DFT results

| Crystal | Space group | Case | Method | Result |
|---|---|---|---|---|
| HfZrN₂ | P4/mmm | (110) face, slab thickness = 4.6 Å | GGA-PBEsol | workfunction 2.81 eV |
| dibarium nitride | R3̄m | (112̄0) face, slab thickness = 9.9 Å | r²SCAN | density of states within about 0.2 eV of the Fermi energy 0.418 states/eV per atom |
| CsYHgSe₃ | Cmcm | (110) face, slab thickness = 4.1 Å | r²SCAN | electron affinity (EA) 2.82 eV |
| SnGe₅ | P3m1 | neutral point defect V_Sn, 24 atoms per supercell | LAK | density of states within about 0.4 eV of the Fermi energy 0.203 states/eV per atom |
| InGaSbAs | P3m1 | (11-20) surface, 6.6 Å film | GGA-PBEsol | calculated min. direct gap 1.052 eV |
| Li16Nb2N8O | R-3 | neutral N vacancy (site 1 of 2), 27-atom cell, from the pure elements | GGA-PBE | E_f 4.24 eV |
| InGaS₂ | R3m | nanosheet, 2-layer | PBE+D3(BJ) | calculated VBM–CBM gap 1.44 eV |
| Ti3NbAl2C2 | P3m1 | - | AM05 | density of states within about 0.4 eV of the Fermi energy 0.383 states/eV per atom |